crystal & system & functional & remark & result \\
\hline
surface reaction Ru(CH$_{2}$CHCH$_{2}$)$_{2}$(ads) + O(ads) → Ru(CH$_{2}$CHCH$_{2}$)(ads) + CH$_{2}$CHCH$_{2}$O(ads) on Ru(0001) & - & harmonic transition-state theory on rev-vdW-DF2 & this method missed its lab check on barriers; the saddle is only one stage's, and another may be higher; a lower path, on which other bonds change too, may exist; the barrier may be far too high, as the path may not begin at the reactant's lowest pose; DFT didn't follow the whole path & log10 of the forward rate coefficient in s⁻¹ per surface site at 200 °C, for unit coverages of the reactants -13.1; log10 of the forward rate coefficient in s⁻¹ per surface site at 300 °C, for unit coverages of the reactants -8.3; log10 of the forward rate coefficient in s⁻¹ per surface site at 400 °C, for unit coverages of the reactants -5.0; log₁₀(k_−1/s⁻¹), reverse step, per site with θ = 1 for each reacting adsorbate, T = 300 °C -0.7 \\
reaction Rh(acac)(cod)* → Rh(cyclo[CH2CH2CHCHCH2CHCHCH])(acac)* + H* on Rh(111) precovered with 5.1 O per nm² & 1.57 nm² cell, acac: acetylacetonate, cod: 1,5-cyclooctadiene & harmonic transition-state theory on optB88-vdW//rev-vdW-DF2 & the same calculation in rev-vdW-DF2 missed its lab check on clean surfaces' barriers; may be too fast, as any rise to the separated fragments isn't counted & log10 of the forward rate constant in s⁻¹ at 200 °C 2.4; log10 of the forward rate constant in s⁻¹ at 300 °C 4.2; log10 of the forward rate constant in s⁻¹ at 400 °C 5.4 \\